First-principles data

| compound | space group | system | method | cell volume per atom [Å3/atom] |
|---|---|---|---|---|
| Na₃CrH₆ | C2/m | -1% biaxial strain in the (001) plane | SevenNet-l3i5 (machine-learned potential) | 11.4 |
| HfZrTiTe₆ | Cm | +1% uniaxial strain along [010] | r2SCAN+D3(BJ) | 29.7 |